m-ZrO2, Pd_Zr center, spin magnetic moments of 2 and 1 μB in charge states +2 and +1, respectively, metastable in charge state +1 | r²SCAN (remark: the same atoms are lower as another defect; one charge would lose its carrier to a band; from an extrapolated curve; such values missed their lab check) | relaxation energy in charge state +2, from the equilibrium geometry of charge state +1: 0.54 eV | Huang–Rhys factor for lattice relaxation after the charge-state change +1 → +2, evaluated in charge state +2: 13